{"formula": "Ba₃InAsP₂", "sg": "Cmce", "xc": "r²SCAN", "net magnetic moment μ [Bohr magnetons per atom]": 0.00}
{"formula": "K₂MoO₄ (potassium molybdate)", "sg": "C2/m", "xc": "r²SCAN+rVV10", "net magnetic moment μ [Bohr magnetons per atom]": 0.00}
{"formula": "Mn2Fe3Co3", "sg": "Pmmm", "xc": "r²SCAN", "net magnetic moment μ [Bohr magnetons per atom]": 2.48}
{"formula": "marcasite-type RuSb2", "sg": "Pnnm", "xc": "r²SCAN+rVV10", "net magnetic moment μ [Bohr magnetons per atom]": 0.00}